Computed values

IrSi (iridium monosilicide) (Pnma), 0.2 atomic percent excess silicon by r2SCAN + dilute-defect thermodynamics (remark: this method missed its lab check on diffusion in compounds; the perfect crystal would probably distort at 0 K; a lower path may exist; the crystal distorts easily, so it may depend on the cell; may not be converged with the cell's size) -> effective diffusion activation energy Ea at 300 °C, Si self-interstitial mechanism, a direction, sum of formation and migration energies 2.69 eV